Calculated properties

crystal & space group & method & remark & top optical phonon [cm-1] \\
\hline
MoAg & Cmmm & MACE-MPA-0 (machine-learned potential) & without LO-TO splitting & 173 \\